At the PBEsol ΔSCF on r2SCAN geometries level, a Si atom (bonded to 4 O at 1.60 to 1.63 Å; 5.4 Å into the amorphous SiO2 from the electrode's outer plane) in a stack of TaN(001)/a-SiO2/TaN(001) stack with 4.0 extra O atoms per nm² (remark: atoms' shifts narrowly missed their lab check; one small model of the interface; the oxide's binding energies are probably too high) shows a core-level Si 2p binding energy (from the Fermi level, calibrated to one measured line) of 103.28 eV.

According to r2SCAN ΔSCF on r2SCAN+rVV10 geometries, an Al atom (bonded to 2 Cl and C, and to 3 Ir of the surface) of intact adsorbed AlMeCl2 on bare Ir(111) surface (coverage 0.98 per nm²) (remark: not checked against measurements) has a core-level Al 2p3/2 binding-energy shift (relative to Al bonded to C and 2 Cl in gaseous AlMeCl2, after adding the adsorbate-free surface's work function) of -2.44 eV, an initial-state part of the Al 2p3/2 shift (relative to Al bonded to C and 2 Cl in gaseous AlMeCl2, after adding the adsorbate-free surface's work function) of 0.47 eV and a final-state (screening) part of the Al 2p3/2 shift (relative to Al bonded to C and 2 Cl in gaseous AlMeCl2, after adding the adsorbate-free surface's work function) of -2.91 eV.